Crystal & Symmetry & Functional & Result \\
\hline
FeWCl5 & C2/m & r²SCAN+U & density ρ 3.98 g cm⁻³; energy relative to the most stable decomposition products 12 meV atom⁻¹ \\
rhombohedral CsCrS$_{2}$ & R$\bar{3}$m & DFT (PBE) & density ρ 4.44 g cm⁻³; energy relative to the most stable decomposition products 42 meV atom⁻¹; cohesive energy per atom 3.59 eV/atom \\
MnRhZn & Imm2 & r2SCAN meta-GGA & density ρ 8.98 g cm⁻³; energy relative to the most stable decomposition products -13 meV atom⁻¹; cohesive energy per atom 3.79 eV/atom; density of states at the Fermi energy 0.35 per eV per atom \\
tetragonal CsAg$_{2}$As & I4$_{1}$/amd & r2SCAN meta-GGA & density ρ 5.04 g cm⁻³; energy relative to the most stable decomposition products 109 meV atom⁻¹; cohesive energy per atom 2.54 eV/atom \\